Simulation summary

When a single Mo adatom on two layers of pseudomorphic Co on Rh(111) is calculated with DFT (PBEsol) (remark: functionals disagree on its spin; the added element's arrangement is assumed), the energy in the hcp hollow less that in the fcc hollow is -0.370 eV.